DFT results

At the PBEsol level, KNa₂YCl₆ [R3, No. 146] (-1.5% (0001) biaxial strain) shows an atomic volume of 27.2 Å³/atom.

At the r²SCAN level, Hf3TiC2S2 [P-3m1] shows an atomic volume of 14.2 Å³/atom.